Simulation summary

Fe5Co4Pt (P4/mmm) | SevenNet-l3i5 (machine-learned potential) | lowest optical phonon at the zone centre (negative if imaginary) 61.49 cm⁻¹